Calculations on CuCo3 in Pmmn, No. 59 with DFT-r2SCAN yield a N(E) within ~0.4 eV of E_F of 0.690 states/eV per atom, a spin polarisation of the electronic states near the Fermi level of -60.43 %, a G_VRH of 84.67 GPa, a polycrystalline Young's modulus (Hill) of 222.9 GPa, a maximum atom-resolved spin moment of 1.945 Bohr magnetons and a Poisson's ratio (Voigt–Reuss–Hill average) of 0.316.
Calculations on In substituting for Ga in Ga2Al in P4/mmm (1 in 36) with r2SCAN+rVV10 yield a N(E) within ~0.4 eV of E_F of 0.358 states/eV per atom.
With optB88-vdW, we obtain for a C dopant on a N site (CN) (next to 1 Nb, 1 Ta and 4 Ti) in NbTaTi2N4 in I4/mmm, No. 139 (1 in every 20 substituted) a N(E) within ~0.4 eV of E_F of 0.430 states/eV per atom.
Calculations on a Hf dopant on a Zr site (HfZr) in W4NbZr in F-43m, No. 216 (1 in every 4 substituted) with DFT-r2SCAN yield a N(E) within ~0.4 eV of E_F of 0.518 states/eV per atom.
Calculations on Au substituting for Pt (site 1 of 4) in CoPt4Ni3Si8 in Pm (1 in 8) with rev-vdW-DF2 yield a N(E) within ~0.4 eV of E_F of 0.274 states/eV per atom.
Calculations on a Cd dopant on a Mg site (CdMg) in ZnNiHfMg in F-43m, No. 216 (1 in every 8 substituted) with BEEF-vdW yield a N(E) within ~0.4 eV of E_F of 0.549 states/eV per atom.
Calculations on a Ta dopant on a Ti site (TaTi) (site 2 of 2) in Bi4Ti3Ca in Fmmm, No. 69 (1 in every 12 substituted) with r2SCAN+D3(BJ) yield a N(E) within ~0.4 eV of E_F of 0.412 states/eV per atom.
With r2SCAN+SOC, we obtain for Cu3AsSSe3 in Cm a N(E) within ~0.4 eV of E_F of 0.308 states/eV per atom.
Calculations on Ru substituting for Sn (10-fold site) in Pt2Sn3 in P63/mmc (5.56% Ru) with DFT-r2SCAN yield a N(E) within ~0.4 eV of E_F of 0.389 states/eV per atom.
Calculations on a Pb dopant on a Nb site (PbNb) (12-fold site) in Nb3B2 in P4/mbm, No. 127 (16.7% Pb-doped) with DFT-r2SCAN yield a N(E) within ~0.4 eV of E_F of 0.459 states/eV per atom.
With DFT-PBEsol, we obtain for a Ni dopant on a Pt site (NiPt) in PtAs in P-3m1, No. 164 (1 in every 18 substituted) a N(E) within ~0.4 eV of E_F of 0.403 states/eV per atom.
Calculations on In3PtTi12 in P4/mmm, No. 123 with DFT-PBEsol yield a N(E) within ~0.4 eV of E_F of 1.360 states/eV per atom.
Calculations on V2Zr3C5 in R-3m, No. 166 with r2SCAN+SOC yield a N(E) within ~0.4 eV of E_F of 0.351 states/eV per atom.
Calculations on a neutral Si vacancy defect (VSi) (next to 4 Mo, 6 Si, 1 Ta and 1 Ti) in TaMo2TiSi4 in Pmm2, No. 25 (simulation box of 32 atoms) with DFT-PBEsol yield a N(E) within ~0.4 eV of E_F of 0.549 states/eV per atom.
With DFT-r2SCAN, we obtain for a Fe dopant on a Mn site (FeMn) in CsCl-type PdMn (1 in every 16 substituted) a N(E) within ~0.4 eV of E_F of 0.524 states/eV per atom, a spin polarisation of the electronic states near the Fermi level of 9.68 % and a maximum atom-resolved spin moment of 4.297 Bohr magnetons.
Calculations on Pd2Ir19Hf14Sc14 in P1, No. 1 (near configuration) with HSE03 yield a N(E) within ~0.4 eV of E_F of 0.283 states/eV per atom.
With vdW-DF-cx, we obtain for an Ag dopant on a Ta site (AgTa) in AlTa2C MAX phase (1 in every 16 substituted) a N(E) within ~0.4 eV of E_F of 0.332 states/eV per atom.
Calculations on a Hf dopant on a Nb site (HfNb) in W7Nb in P4/mmm, No. 123 (1 in every 4 substituted) with TM yield a N(E) within ~0.4 eV of E_F of 0.397 states/eV per atom.
With WC, we obtain for TiSi in C2/c, No. 15 a N(E) within ~0.4 eV of E_F of 0.471 states/eV per atom.
Calculations on Y6SbP2Se3 in P-1, No. 2 with optB88-vdW yield a N(E) within ~0.4 eV of E_F of 0.330 states/eV per atom.
With HISS, we obtain for a Co dopant on a Pt site (CoPt) in Pt2ScLa2 in P4/mbm, No. 127 (1 in every 12 substituted) a N(E) within ~0.4 eV of E_F of 0.756 states/eV per atom.
Calculations on ZnRhFeTa in F-43m, No. 216 with DFT-r2SCAN yield a N(E) within ~0.4 eV of E_F of 0.245 states/eV per atom.
With AM05, we obtain for a Ga dopant on a Sn site (GaSn) in NiAs-type CuSn (1 in every 16 substituted) a N(E) within ~0.4 eV of E_F of 0.299 states/eV per atom.
With DFT-PBEsol, we obtain for a Ti dopant on a Hf site (TiHf) (site 1 of 2) in Hf4C2AsTe in P-6m2, No. 187 (1 in every 16 substituted) a N(E) within ~0.4 eV of E_F of 0.346 states/eV per atom.
Calculations on a neutral W-on-V antisite in V2WSi6 in C222 (36-atom cell) with HSE03 yield a N(E) within ~0.4 eV of E_F of 0.292 states/eV per atom.
Calculations on SrNi2Ge in P63/mmc with DFT-HSE06 yield a N(E) within ~0.4 eV of E_F of 0.427 states/eV per atom.
Calculations on an As dopant on a Sn site (As_Sn) in A15 SnV3 (1 in every 8 substituted) with HSE12s yield a N(E) within ~0.4 eV of E_F of 0.776 states/eV per atom.
With DFT-PBEsol, we obtain for Cd2Pd3MnTi2 in Fmmm, No. 69 (remark: doubtful) a N(E) within ~0.4 eV of E_F of 0.907 states/eV per atom, a spin polarisation of the electronic states near the Fermi level of -24.05 % and a maximum atom-resolved spin moment of 2.562 Bohr magnetons.
Calculations on Cu2SrO3 in Cmmm, No. 65 with OFR2 yield a N(E) within ~0.4 eV of E_F of 0.300 states/eV per atom.
Calculations on BiLa4Te7 in P-4m2, No. 115 with DFT-HSE06 (remark: doubtful) yield a N(E) within ~0.4 eV of E_F of 0.157 states/eV per atom.
Calculations on Hf substituting for Ti (site 4 of 5) in Ti5VC2N4 in Cm (1 in 15) with DFT-HSE06 yield a N(E) within ~0.4 eV of E_F of 0.259 states/eV per atom.
With DFT-r2SCAN, we obtain for a neutral Si vacancy defect (VSi) (next to 4 C) in Si4C3Sn in R3m, No. 160 (simulation box of 32 atoms) a N(E) within ~0.4 eV of E_F of 0.195 states/eV per atom.